- Ti3VC3 (Cmcm): PBEsol bulk modulus 221 GPa
- CrPt5 (P4/mmm): PBEsol bulk modulus 288 GPa
- GaAl4BP6 (P3m1), in the unit cell of GaAl4BAs6: PBEsol bulk modulus 53 GPa
- Cr2SnC (R3m): r2SCAN bulk modulus 100 GPa
- Hf6IrCo (I4/mmm): MACE-MPA-0 (machine-learned potential) bulk modulus 129 GPa
- Pb2CdTe3 (I4/mmm): PBEsol bulk modulus 46 GPa
- BeHgMgS3 (Imm2): MACE-MPA-0 (machine-learned potential) bulk modulus 60 GPa
- BaHgIn (C2/m): PET-OMat-S (machine-learned potential) bulk modulus 29 GPa
- CsAgCdS2 (I-4m2): BLYP bulk modulus 22 GPa
- MgCdZnS3 (P6_3mc): MACE-MPA-0 (machine-learned potential) bulk modulus 56 GPa
- Ba2Pt2Pd2Sb3 (I-4m2): PET-MAD-S 1.6 (machine-learned potential) bulk modulus 80 GPa
- TaCu5 (P4/mmm): MACE-MPA-0 (machine-learned potential) bulk modulus 128 GPa
- Zr2WAl (P4/mmm), in the unit cell of Ti2WAl: PBEsol bulk modulus 247 GPa
- Sc5HfLi4 (P4/mmm): PBEsol bulk modulus 38 GPa
- Cd4SSe2Te (P4/mmm): PBEsol bulk modulus 68 GPa
- CsNO2 (P3121): r2SCAN bulk modulus 19 GPa
- ytterbium(II) chloride (Pnnm), in the unit cell of YbBr2: MACE-MPA-0 (machine-learned potential) (remark: doubtful) bulk modulus 11 GPa
- CrTa4NbB6 (P2/m): PBEsol bulk modulus 261 GPa
- Pd7Ge (Fm-3m): PET-OMAD-S (machine-learned potential) bulk modulus 183 GPa
- Co4CdIn3 (P4/mmm), in the unit cell of Co4ZnIn3: PET-OMat-S (machine-learned potential) bulk modulus 165 GPa
- C16H4Br4N4 (P-1): PET-OMAD-S+D3(BJ) (machine-learned potential) (remark: doubtful: it relaxed to a cell whose proportions differ from the given one's by over 8%) bulk modulus 16 GPa
- PSnF7 (P-1): rVV10 bulk modulus 28 GPa
- SrRhIrGe2 (I-4m2): PET-MAD-S 1.6 (machine-learned potential) bulk modulus 86 GPa
- TiReS3Se (R3m): r2SCAN+D3(BJ) bulk modulus 56 GPa
- Hf6InBi (Pm-3): PBEsol bulk modulus 114 GPa
- Cr3NbV2N6 (P3m1): PET-OMat-S (machine-learned potential) bulk modulus 268 GPa
- HfFe5 (F-43m): r2SCAN bulk modulus 167 GPa
- BaIn2 (Imma): r2SCAN bulk modulus 35 GPa
- Ti2TaCu6 (P6/mmm): EAM (force field) bulk modulus 120 GPa
- NbC (F-43m): HSE06 bulk modulus 226 GPa; vs observed: NbC (Fm-3m): bulk modulus 296 GPa
- ScZr8 (P6/mmm): MACE-MPA-0 (machine-learned potential) bulk modulus 90 GPa
- NbSi7C3Ge5 (R3m): PET-MAD-S 1.6 (machine-learned potential) bulk modulus 107 GPa